the gas-phase dissociation B(tBu)Cl2⁻ → B(tBu)Cl + Cl⁻ by ωB97M-V//ωB97X-D3(BJ) (remark: not checked against measurements) => ΔE of dissociation at 0 K 1.84 eV
the gas-phase dissociation TaF5(C2H4)⁻ → TaF5⁻ + C2H4 by ωB97M-V//ωB97X-D3(BJ) (remark: not checked against measurements) => ΔE of dissociation at 0 K 0.96 eV
the gas-phase dissociation V(NEtMe)2⁻ → V(NEtMe) + NEtMe⁻ by ωB97M-V//ωB97X-D3(BJ) (remark: not checked against measurements) => ΔE of dissociation at 0 K 2.95 eV
gas-phase dissociation iPr-fmd⁻ → (CH3)2CHNCH⁻ + NiPr, parent molecule: the neutral radical of the N,N'-diisopropylformamidinato ligand by ωB97M-V//ωB97X-D3(BJ) (remark: not checked against measurements) => ΔE of dissociation at 0 K 4.96 eV
gas-phase reaction AlCl2Br⁻ → AlCl2⁻ + Br by ωB97M-V//ωB97X-D3(BJ) (remark: not checked against measurements) => ΔE of dissociation at 0 K 3.11 eV
the gas-phase dissociation tBuI⁻ (in loosely held pieces) → CH3CICH3 + CH3⁻, parent molecule: tert-butyl iodide by ωB97M-V//ωB97X-D3(BJ) (remark: not checked against measurements) => ΔE of dissociation at 0 K 4.58 eV
gas-phase dissociation Mo(tBu)F5⁻ → MoF5⁻ + tBu by ωB97M-V//ωB97X-D3(BJ) (remark: not checked against measurements) => ΔE of dissociation at 0 K 1.05 eV
gas-phase dissociation Si(SiMe3)F3⁺ → SiF3⁺ + SiMe3 by ωB97M-V//ωB97X-D3(BJ) (remark: not checked against measurements) => ΔE of dissociation at 0 K 3.38 eV
gas-phase dissociation SiH2F(NsBu2)⁺ → SiH2(NsBu2)⁺ + F by ωB97M-V//ωB97X-D3(BJ) (remark: not checked against measurements) => ΔE of dissociation at 0 K 4.58 eV
gas-phase dissociation GeMe3(OPh)⁺ → GeMe2(OPh)⁺ + CH3 by ωB97M-V//ωB97X-D3(BJ) (remark: not checked against measurements) => ΔE of dissociation at 0 K 2.29 eV
gas-phase dissociation OsMe2⁺ → OsMe + CH3⁺ by ωB97M-V//ωB97X-D3(BJ) (remark: not checked against measurements) => ΔE of dissociation at 0 K 4.93 eV
the gas-phase dissociation Hf(OtBu)3⁺ → Hf(OtBu)2⁺ + OtBu by ωB97M-V//ωB97X-D3(BJ) (remark: not checked against measurements) => ΔE of dissociation at 0 K 5.33 eV
the gas-phase dissociation SbH2(OMe)⁺ → SbH2⁺ + OCH3 by ωB97M-V//ωB97X-D3(BJ) (remark: not checked against measurements) => ΔE of dissociation at 0 K 2.27 eV
gas-phase dissociation TiF4(thf)⁺ (in loosely held pieces) → TiF3(thf) + F⁺, thf: tetrahydrofuran by ωB97M-V//ωB97X-D3(BJ) (remark: not checked against measurements) => ΔE of dissociation at 0 K 12.93 eV
the gas-phase dissociation Ta(NtBu)(NEt2)2⁺ (rearranged) → Ta(NtBu)(NEt2)⁺ (rearranged) + NEt2 by ωB97M-V//ωB97X-D3(BJ) (remark: not checked against measurements) => ΔE of dissociation at 0 K 4.14 eV
the gas-phase dissociation BH2(OEt)⁺ → BH2 + OEt⁺ (rearranged) by ωB97M-V//ωB97X-D3(BJ) (remark: not checked against measurements) => ΔE of dissociation at 0 K 2.17 eV
gas-phase dissociation n-Si4H10⁻ → SiH3SiHSiH2SiH3⁻ + H, parent molecule: tetrasilane by ωB97M-V//ωB97X-D3(BJ) (remark: not checked against measurements) => ΔE of dissociation at 0 K 1.42 eV
gas-phase dissociation SnMe2F2⁺ → SnMeF2⁺ + CH3 by ωB97M-V//ωB97X-D3(BJ) (remark: not checked against measurements) => ΔE of dissociation at 0 K 1.14 eV
gas-phase dissociation Ta(NtBu)F⁻ → TaF + NtBu⁻ by ωB97M-V//ωB97X-D3(BJ) (remark: not checked against measurements) => ΔE of dissociation at 0 K 6.82 eV
the gas-phase dissociation CoF2⁻ → CoF + F⁻ by ωB97M-V//ωB97X-D3(BJ) (remark: not checked against measurements; a ground state's spin is unsure; spin-contaminated) => ΔE of dissociation at 0 K 3.86 eV
cleavage of free NF2Cl⁺ into NF2 and Cl with the charge retained on the Cl fragment by ωB97M-V//ωB97X-D3(BJ) (remark: not checked against measurements) => ΔE of dissociation at 0 K 3.32 eV
the gas-phase dissociation TiBr3⁺ → TiBr2⁺ + Br by ωB97M-V//ωB97X-D3(BJ) (remark: not checked against measurements; unsure, as CCSD(T) disagrees) => ΔE of dissociation at 0 K 2.71 eV
gas-phase dissociation WO2(OiPr)2⁻ → WO(OiPr)2⁻ + O by ωB97M-V//ωB97X-D3(BJ) (remark: not checked against measurements) => ΔE of dissociation at 0 K 7.27 eV
the gas-phase dissociation SnCl2I2⁻ → SnClI2⁻ + Cl by ωB97M-V//ωB97X-D3(BJ) (remark: not checked against measurements) => ΔE of dissociation at 0 K 2.21 eV
Cl⁻ + TiHCl dissociation channel of isolated TiHCl2⁻ by ωB97M-V//ωB97X-D3(BJ) (remark: not checked against measurements) => ΔE of dissociation at 0 K 2.89 eV
the gas-phase dissociation ZnCl2(NMe3)⁻ → ZnCl(NMe3)⁻ (as loosely held pieces) + Cl by ωB97M-V//ωB97X-D3(BJ) (remark: not checked against measurements) => ΔE of dissociation at 0 K 3.54 eV
gas-phase dissociation GeH(vinyl)⁻ → GeH + C2H3⁻ by ωB97M-V//ωB97X-D3(BJ) (remark: not checked against measurements) => ΔE of dissociation at 0 K 3.37 eV
gas-phase reaction PO2F⁻ → POF⁻ + O by ωB97M-V//ωB97X-D3(BJ) (remark: not checked against measurements) => ΔE of dissociation at 0 K 5.81 eV
gas-phase dissociation Rh(C5Me5)(CO)2⁻ → Rh(CO)2⁻ + C5Me5 by ωB97M-V//ωB97X-D3(BJ) (remark: not checked against measurements) => ΔE of dissociation at 0 K 2.12 eV
rearranged AuBr2⁺ → AuBr + Br⁺ (gas phase) by ωB97M-V//ωB97X-D3(BJ) (remark: not checked against measurements; includes a large, rough spin-orbit shift; a ground state's spin is unsure; the ion may have a lower form) => ΔE of dissociation at 0 K 3.74 eV
the gas-phase dissociation Ru(C4H6)(CO)2⁺ → Ru(CO)2 + 1,3-C4H6⁺, ligand: butadiene by ωB97M-V//ωB97X-D3(BJ) (remark: not checked against measurements) => ΔE of dissociation at 0 K 4.46 eV
the gas-phase dissociation SiH(NMe2)⁺ → SiH + NMe2⁺ by ωB97M-V//ωB97X-D3(BJ) (remark: not checked against measurements; a ground state's spin is unsure; the ion is taken intact, though it has a lower isomer) => ΔE of dissociation at 0 K 4.82 eV